Computed values

Crystal	Symmetry	Case	Method	Density of states within about 0.2 eV of the Fermi level [states/eV per atom]
Au3Sn4	C2/m	(100) surface, 3.8 Å film	DFT-HSE06	0.544